[HSE06] Ni3CuSn3 (010) surface in Cm, film thickness 10.1 Å: density of states within about 0.2 eV of the Fermi level = 0.470 states/eV per atom
[r²SCAN] LaNiGe3 in I4mm, (100) surface, 4.4 Å film: density of states within about 0.2 eV of the Fermi level = 0.499 states/eV per atom
[SG4] Sc3Rh (110) surface in Pnma, film thickness 7.8 Å: density of states within about 0.2 eV of the Fermi level = 1.460 states/eV per atom
[r²SCAN] InSn5 (010) surface in Cmmm, film thickness 21.6 Å (remark: doubtful): density of states within about 0.2 eV of the Fermi level = 0.581 states/eV per atom